DFT results

amorphous In-Ga-Zn oxide (In:Ga:Zn = 5:1:3), O atom (bonded to 1 In and 2 Ga; 2.40 Å from the defect) at interstitial H (charge -1; as a hydroxyl; nearest metals Zn at 2.3 Å, Zn at 2.6 Å, Zn at 2.6 Å, In at 2.7 Å and Ga at 3.0 Å) by HSE06 on r²SCAN geometries (remark: such values missed their lab check; a learned potential made the glass; it may ionize in a larger cell; metals trap two of the electrons, and in HSE06 such forms are almost never as stable as charge +1) → nuclear quadrupole coupling constant C_Q of ¹⁷O 5.36 MHz
clean (110) surface of tungsten, reaction Mo(CO)6 → Mo(CO)5* + CO* at a full inhibitor layer of ethanethiol (bound by EtSH → C2H5S* + ½ H2; 6.1 per nm²), less one molecule per cell,, A = 1.48 nm², P = 10 Pa by transition-state theory on optB88-vdW//r²SCAN+rVV10 (remark: not checked against measurements; from a constrained structure, not a true saddle; the inhibitors move aside, over an unknown barrier; the top may be a constrained point on the way into the layer; with estimated vibrations) → Arrhenius activation energy of the surface reaction starting from the adsorbed state at 250 °C 0.29 eV, decadic logarithm of the rate coefficient in s⁻¹ for reaction out of the adsorbed state at 250 °C 9.3, log10 of the reactive uptake coefficient at 250 °C -4.9
3C-SiC, Be_{Si} defect, q = -2 by DFT (PBEsol) → on-site IFC of Be (isotropic) 10.4 eV/Å²
amorphous SiO2 with 1.4 free OH per nm², ligand transfer O* + NbCl5 → O-NbCl4* + Cl*, which hands Cl to a top Si atom (originally bonded to 4 O), 1.45 nm² cell by r²SCAN+rVV10 (remark: one patch of a glass that a learned potential made; the site is in a strained three-membered ring; the surface is metastable, as it has a lower form) → Bader charge of the reacting Si atom at the transition state 3.22 e, Bader charge of the reacting O atom at the transition state -1.50 e, Bader charge of the reacting Nb atom at the transition state 2.52 e, Bader charge of the reacting Cl atom at the transition state -0.62 e
perovskite (BaTiO3)_8 cell with Sc occupying 1 and Ta occupying 1 of the Ti positions, minimum-energy configuration among those sampled, fully optimized, Cm symmetry, a ≤ b ≤ c in pseudocubic notation by DFT-LDA (remark: not checked against measurements) → lattice parameter along the a axis 3.968 Å, b-axis lattice constant 3.968 Å, cell parameter along the c axis 4.009 Å, cell volume divided by the number of formula units 63.13 Å³, average cation–anion–cation bond angle between linked octahedra 174.7 deg, maximum deviation of the cell angles from 90° 0.1 deg
oxygen vacancy (V_O) close to the interface between amorphous HfO2 and amorphous In2O3, distance to interface 2 = 0.5 Å, in a-In2O3, nearest neighbors 1 × Hf, 2 × In by TASK (remark: one site in one model; shallow levels aren't counted; a nearby site is lower; a lower state of another sort isn't counted; a lower structure may be missing) → lowest-formation-energy charge state across the whole amorphous In2O3 band gap 2 e
cubic AlSb in F-43m, Frank partial at the edge of an interstitial-type faulted loop, Burgers vector b = 1/3⟨111⟩, dislocation line ∥ ⟨110⟩, stacking fault plane (111), most stable core found, periodic dipole array, core–core distance 23 Å by r2SCAN meta-GGA (remark: the same calculation in HSE06 missed its lab check) → HOMO position above bulk Ev, both cores considered, bulk bandgap 1.52 eV 0.24 eV, E_LUMO − E_VBM(bulk), lowest over both cores (bulk Eg = 1.52 eV) 0.42 eV
diamond cubic Si in Fd-3m, B_{i} defect, charge 0, spin 1/2, about Cs symmetry, nucleus: Si with 1 B at 2.02 Å and 3 Si at 2.35 to 2.38 Å, 2.02 Å from the atom with the most spin by PBEsol on HSE06 geometries (remark: this charge is never the stable one; the isotropic part lacks core polarization) → ²⁹Si isotropic hf coupling (Axx + Ayy + Azz)/3 -22.8 MHz, ²⁹Si anisotropic HFCC A_aniso (A∥ = A_iso + 2A_aniso) -0.43 MHz
reaction Ta(NH3)Cp(CO)* → Ta(NH2)Cp(CO)* + H* on N-terminated ε-TaN(10-11) by optB88-vdW//rev-vdW-DF2 (remark: this method puts whole depositions too far uphill) → reaction energy E_rxn, non-interacting separate adsorbates -1.67 eV
D03 Mg3La, relaxed using the r2SCAN functional by LAK + Boltzmann transport with a constant relaxation time (remark: the same calculation in r2SCAN missed its lab check on Hall coefficients for a constant mean free path) → ordinary Hall coefficient R0 in the weak-field limit at 295 K (negative for electron-like carriers) -2.93 ×10⁻¹⁰ m³/C
SiCl3I adsorbed on Si-terminated C54-TiSi2(111) by RPBE//rev-vdW-DF2 (remark: the same calculation in rev-vdW-DF2 missed its lab check) → chemisorption or physisorption energy (negative if bound) 0.25 eV, E_form using HCl, SiH4, HI and H2 gases as references -2.36 eV
SiO2/4H-SiC (polar faces, model 4), C atom (bonded to 3 Si at 1.78 to 1.79 Å; 2.1 Å from the defect's centre; 6.0 Å into the 4H-SiC from the interface at the C face (000-1) of 4H-SiC) at a Si vacancy (charge -3; spin moment 1 μB; 3.9 Å into the 4H-SiC from the interface at the C face (000-1) of 4H-SiC) in a stack by PBEsol ΔSCF on HSE06 geometries (remark: atoms' shifts narrowly missed their lab check; one small model of the interface; the mean of any spin-split line) → EB(C 1s, with defect) − EB(C 1s, same atom without defect) -2.80 eV
amorphous oxide with a metal composition of In:Ga:Zn = 2:1:2, O atom (bonded to 2 In and 1 Zn; to 3 In and 1 Zn without the defect; 2.79 Å from the defect) at an O vacancy (charge 0; the missing O was bonded to 3 In and 1 Ga; nearest metals Ga at 1.8 Å, In at 2.0 Å, In at 2.4 Å, In at 2.5 Å and Ga at 3.5 Å) by r2SCAN meta-GGA (remark: not checked against measurements; a learned potential made the glass; with the core hole its sign may differ) → initial-state ΔBE(O 1s) vs. the O mean in the defect-free film -0.12 eV, change in the atom's initial-state O 1s binding energy on introducing the defect -0.04 eV
H3O⁺-mediated Al–N bond hydrolysis in Al(OH)2(H2O)–NHAl(OH)2(H2O) (AlN cluster model) in aqueous solution, 3 extra explicit H2O, [etchant] = 1 M, hydrolysis pathway by LC-ωPBE-D3(BJ)/SMD//B3LYP-D4 (remark: this method missed its lab check; the change with temperature is unreliable; the metal has fewer neighbors than in many solids, so may react far more easily than its film; the metal may hold too few waters; ωB97M-V's barriers on metals are below measured ones; forms with a further bridge, which can be much lower, were left out) → log10 of the Eyring rate constant per bond (s⁻¹) at 80 °C and 1 M etchant 3.4, log10 of the Eyring rate constant per bond (s⁻¹) at 160 °C and 1 M etchant 4.5
tetragonal TaSiAs in P4/nmm, relaxed using the r2SCAN functional by r2SCAN meta-GGA → specific Sharvin conductance, (001) plane 0.245 ×10¹⁵ S/m², specific Sharvin conductance, (100) plane 0.234 ×10¹⁵ S/m², specific Sharvin conductance, (110) plane 0.230 ×10¹⁵ S/m², specific Sharvin conductance, (101) plane 0.248 ×10¹⁵ S/m², specific Sharvin conductance, (111) plane 0.242 ×10¹⁵ S/m²
h-BN, Cl_{i} defect by r²SCAN+rVV10 with HSE06 band edges (remark: a lower state may be missing; the host's gap may be too narrow) → trap level Et − Ev (0/+) 1.17 eV, trap depth Ec − Et (0/+) 4.34 eV, trap level Et − Ev (-/0) 1.93 eV, trap depth Ec − Et (-/0) 3.58 eV